{"formula": "Ti5N2", "sg": "No. 15", "xc": "linear response in r2SCAN", "λep": 0.35}
{"formula": "PdSeS", "sg": "No. 19", "case": "temperature: 300", "xc": "Boltzmann equation in the hybrid HSE06+D3", "direction-averaged lattice thermal conductivity κ_lat at 300 K from the HSE06 phonon BTE [W/m-K]": 17.37, "smallest principal value of the HSE06 BTE lattice thermal conductivity tensor at 300 K [W/m-K]": 3.91, "highest-to-lowest directional ratio of lattice thermal conductivity κl at 300 K obtained by solving the BTE with HSE06": 6.62, "mean relative phonon linewidth at 300 K (BTE, HSE06) [%]": 0.58, "fractional contribution of the wave-like channel to κph at T = 300 K (BTE, HSE06 force constants) [%]": 0.39}
{"formula": "Nb4AgRbP2S20", "sg": "No. 1", "xc": "HSEsol", "static dielectric constant": 7}
{"formula": "CuNbSi (1 1 0) surface", "sg": "No. 129", "xc": "r2SCAN", "specific surface energy [J/m^2]": 2.1}
{"formula": "Li3H2", "sg": "R-3m", "xc": "r2SCAN+rVV10", "density [g/cc]": 0.74, "E_compound − E_competing phases [meV per atom]": 40, "cohesive energy [eV atom⁻¹]": 2.25, "electronic density of states at the Fermi level N(EF) [per eV per atom]": 0.09}
{"formula": "Ca3Al3N5", "sg": "P-1", "case": "compare: mixture", "xc": "PBEsol", "V_PBEsol [A^3/atom]": 13.08, "E_f (PBEsol) [eV atom⁻¹]": -1.272}
{"formula": "KNiPO4", "sg": "Pna21", "xc": "r2SCAN+U", "density [g/cc]": 3.26, "E_compound − E_competing phases [meV per atom]": 28}
{"formula": "Mn2BiO6", "sg": "No. 162", "xc": "r2SCAN+U", "B0 [GPa]": 176}